Computed values

formula	symmetry	system	functional	work function φ [eV]
ZrMoS$_{4}$	Pmma	two-dimensional structure, thickness 1 layer	PBE+D3(BJ)	6.1